First-principles data

BaSrF2 (R-3m)
functional: LDA
formation enthalpy: -3.27 eV atom⁻¹

Co3Ni (P63/mmc, #194), uniaxially strained by -2.4% along [1-100]
functional: optB88-vdW
calculated E_gap: 0.00 eV